Simulation summary

When a surface Zr atom (bonded to 6 O, and to Cl of the adsorbate; 0.8 Å below the adsorbate-free surface's top heavy atom; one of 2 alike) beside reacted SiMe3Cl (split into C3H9Si (on O) and Cl (on Zr)) on clean m-ZrO2(-111) (at a coverage of 0.75/nm²) is calculated with r2SCAN ΔSCF on r2SCAN+rVV10 geometries (remark: its lab check passed, but had no case like this; other products may be lower; less sure for a transition metal in a compound), the ΔEB(Zr 3d5/2) relative to the substrate line is -0.04 eV, the initial-state term of ΔEB(Zr 3d5/2) relative to the substrate line is -0.13 eV and the final-state term of ΔEB(Zr 3d5/2) relative to the substrate peak is 0.09 eV.